{"compound": "alpha-Al2O3", "space_group": "R-3c", "system": "C on O's site next to C on O's site, charge +1, spin 1/2, about C1 symmetry, nucleus: C with 1 C at 1.32 Å and 3 Al at 2.02 to 2.09 Å, part of the defect and with the most spin", "method": "PBEsol on HSE06 geometries", "isotropic ¹³C hyperfine coupling a [MHz]": 12.7, "axial ¹³C hyperfine coupling b (A∥ = a + 2b) [MHz]": 32.6, "net spin on the atom (in its Voronoi cell) [electrons]": 0.321}
{"compound": "bilayer of GaSe-type GaInS2 (S-In-Ga-S from the bottom) on PtSe2 sliding from AbC AccA to AbC BaaB stacking", "system": "sites lettered from the bottom, anions in capitals, strained to a common lattice", "method": "r2SCAN+rVV10", "remark": "not checked against measurements", "interlayer binding energy (in AbC BaaB stacking) [meV/Å²]": 16.81, "sliding barrier (out of AbC BaaB stacking) [meV per unit cell]": 17.04, "sliding barrier per area (out of AbC BaaB stacking) [meV/Å²]": 1.439, "sliding barrier (out of AbC AccA stacking) [meV per unit cell]": 16.72}